| formula | space group | theory | absorption of a small sphere in water (400 to 700 nm) [μm²/μm³] | absorption of a small sphere in water (700 to 1350 nm) [μm²/μm³] |
|---|---|---|---|---|
| hexagonal Zn3Pt2Ca | #191 | r2SCAN | 32 | 4.1 |
| YZrAg | Cmcm | r2SCAN | 18 | 5.4 |
| orthorhombic GaAu2Ag4 | #65 | r2SCAN | 24 | 2.5 |
| ZrTiCS | P-6m2 | r2SCAN | 20 | 6.3 |
| Rh3CuZn4 | I4/mmm | r2SCAN | 20 | 5.4 |
| La2Ni9Al16 | Immm | r2SCAN | 14 | 5.9 |
| orthorhombic Pt3BaGeSb | #63 | r2SCAN | 16 | 5.5 |
| tetragonal Zn2Rh3Ta | #123 | r2SCAN | 12 | 4.9 |
| CoPdRhS4 | Imma | r2SCAN | 14 | 7.0 |
| tetragonal Al3Zn4CuY2 | #115 | r2SCAN | 15 | 6.8 |
| PdAu2Zn6 | Immm | r2SCAN | 21 | 1.9 |
| tetragonal Zr3Mg5 | #123 | r2SCAN | 11 | 2.2 |
| tetragonal Pt6ZrSc | #123 | r2SCAN | 6.7 | 2.5 |
| monoclinic Al8GaRh2 | #12 | r2SCAN | 8.7 | 4.0 |
| tetragonal Sn3Ru4Zr | #139 | r2SCAN | 8.9 | 3.8 |
| monoclinic Bi3InMgLa | #11 | r2SCAN+rVV10 | 10 | 4.1 |
| monoclinic SnAg8Mg2 | #12 | r2SCAN | 18 | 2.1 |
| hexagonal InZnBa | #187 | r2SCAN | 22 | 8.6 |
| monoclinic IrNiLa | #12 | r2SCAN | 12 | 3.7 |
| Y4In3Al | P4/mmm | r2SCAN | 14 | 3.6 |
| ScIrGa3 | Pm-3m | r2SCAN | 13 | 5.8 |
| orthorhombic AuAgLa2 | #26 | r2SCAN | 26 | 5.2 |
| antiperovskite InNi3N | - | r2SCAN | 13 | 7.7 |
| monoclinic Ta6CaC3S6 | #12 | r2SCAN | 13 | 14 |
| tetragonal BiPd6Se2 | #107 | r2SCAN | 22 | 5.2 |
| hexagonal In6RhSb2 | #189 | r2SCAN+rVV10 | 11 | 2.9 |
| Ti2PdSn | I4/mmm | r2SCAN | 17 | 6.3 |
| cubic FeCu6O8 | #225 | r2SCAN+U | 11 | 6.6 |
| Sc6P3TeS2 | C2/m | r2SCAN | 13 | 16 |
| cubic CuIrZrMg | #216 | r2SCAN | 13 | 8.0 |
| hcp In | P63/mmc | r2SCAN | 2.7 | 0.75 |
| orthorhombic In2AuTe | #31 | r2SCAN+rVV10 | 14 | 4.5 |